r2SCAN on r2SCAN+rVV10 geometries predicts that a substrate-free ZrO$_{2}$ film with a thickness of 6 cation layers, cut parallel to the (111) plane of the polar Pca21 crystal (polar axis c, with 1 × (OH⁻ added on the positive face and H⁺ added on the negative face), doped with 1 La for Zr and 1 interstitial H per 46 Å² cell, dopants in the outermost cation layer at the polarization's negative face) (remark: not checked against measurements; sensitive to the arrangement of H) has a Δ[E$_{vac}$(+P face) − E$_{vac}$(−P face)] on doping of 0.99 eV.
r2SCAN on r2SCAN+rVV10 geometries predicts that a t-ZrO$_{2}$ (101) slab in vacuum (P42/nmc, 6 cation layers) (indexed on a 3.6 × 3.6 × 5.2 Å cell, with 2 H2O taken up on each face, doped with 1 Ti for Zr per 45 Å² cell, dopants in the outermost cation layer) (remark: not checked against measurements; sensitive to the arrangement of H) has a doping-induced change in the vacuum level difference (dopant-side surface minus opposite surface) of 0.24 eV.
LDA on r2SCAN+rVV10 geometries gives a substrate-free ZrO$_{2}$ film with a thickness of 6 cation layers, cut parallel to the (111) plane of the polar Pca21 crystal (polar axis c, with 1 × (OH⁻ added on the positive face and H⁺ added on the negative face), doped with 1 Sr for Zr and 1 O vacancy per 46 Å² cell, dopants in the outermost cation layer at the polarization's negative face) (remark: not checked against measurements; includes a lasting rearrangement of the host; sensitive to the arrangement of H) a Δ[E$_{vac}$(+P face) − E$_{vac}$(−P face)] on doping of 0.72 eV.